Compound, Symmetry, Functional, Remark, Lowest optical phonon at the zone centre (negative if imaginary) [cm⁻¹]
Zn₂Hg₂SSeTe₂, Cmm2, GGA-PBEsol, -, 22.85
K₂VCl₃F, Immm, HSE, not the ground state, 61.34